Calculated properties

Task: estimate the vdW-DF3-opt2 result for Pd substituting for Cu in Cu3AsS4 (P-43m) (16.7% Pd).
Answer: density of states within about 0.4 eV of the Fermi level 0.435 states/eV per atom

Q: What does r2SCAN meta-GGA give for Sr2CaPt6PdB2 (P-1, triclinic)?
A: The density of states within about 0.4 eV of the Fermi level is 0.226 states/eV per atom.